DFT results

Task: estimate the PET-MAD-S 1.6 (machine-learned potential) result for Cd₂SSe₂Sn (space group P3̄m1).
Answer: bulk modulus B_0 63 GPa

Task: estimate the EAM (force field) result for Pt₇W (space group I4/mmm).
Answer: bulk modulus B_0 242 GPa

Task: estimate the PET-MAD-S 1.6 (machine-learned potential) result for B₂S₄Sr (space group R3̄).
Answer: bulk modulus B_0 29 GPa

Task: estimate the PBEsol result for GaInO₆W (space group P3̄1c).
Answer: bulk modulus B_0 171 GPa

Task: estimate the PET-MAD-S 1.6 (machine-learned potential) result for Pb₂S₆Sn₃Zn (space group C2/m).
Answer: bulk modulus B_0 36 GPa

Q: What does PET-OMat-S (machine-learned potential) give for BiCuHf₂N₄ (space group Cmcm)?
A: The bulk modulus B_0 is 80 GPa.

Task: estimate the PBEsol result for In₂N₄SnZn (space group Pm).
Answer: bulk modulus B_0 137 GPa

Q: What does r2SCAN give for AgAuSn (space group F4̄3m)?
A: The bulk modulus B_0 is 84 GPa.

Task: estimate the PET-OMAD-S (machine-learned potential) result for ordered Sn₀.₅Ge₀.₅Se₀.₂₅Te₀.₇₅ (space group Cmmm).
Answer: bulk modulus B_0 51 GPa

Q: What does MACE-MPA-0 (machine-learned potential) give for Co₇Ge (space group Pmm2)?
A: The bulk modulus B_0 is 188 GPa.

Task: estimate the PET-OMAD-S (machine-learned potential) result for ordered Hf₀.₇₅Ti₀.₂₅P (space group P3̄m1).
Answer: bulk modulus B_0 146 GPa

Q: What does MACE-MPA-0 (machine-learned potential) give for Co₄Ni₃ (space group I4/mmm)?
A: The bulk modulus B_0 is 215 GPa.